formula & space group & system & theory & result \\
\hline
hexagonal C40 TiSi$_{2}$ & - & (10-10)-oriented surface & PBEsol & surface energy σ 2.11 J/m2 \\
tetragonal Ag$_{2}$GaAlSe$_{4}$ & I-4, #82 & - & G0W0 with spin-orbit coupling & calculated bandgap energy 2.00 eV \\
hexagonal ordered InSe$_{0.75}$S$_{0.25}$ & P6$_{3}$mc, #186 & - & r2SCAN+rVV10 & density 5.27 g/cm3; decomposition energy (negative if stable) 8 meV atom⁻¹; cohesive energy E$_{c}$ 3.38 eV/atom \\
CaYIn6 & P4/mmm & - & r2SCAN & density 6.79 g/cm3; decomposition energy (negative if stable) 20 meV atom⁻¹; cohesive energy E$_{c}$ 3.04 eV/atom; DOS at E$_{F}$ 0.49 per eV per atom \\
rhombohedral Rh$_{3}$TlPbS$_{2}$ & R-3m, #166 & (01-15)-oriented surface & r2SCAN+rVV10 & surface energy σ 1.09 J/m2 \\
tetragonal Zr$_{8}$SnSi$_{7}$O$_{32}$ & I-4, #82 & - & r2SCAN & G 90 GPa; E 241 GPa \\
cubic MnRh$_{2}$O$_{4}$ & Fd-3m, #227 & - & r2SCAN+U+rVV10 & K$_{0}$ 195 GPa \\
ErPt5 & P6/mmm & (21-30) surface & r2SCAN & surface energy σ 1.66 J/m2 \\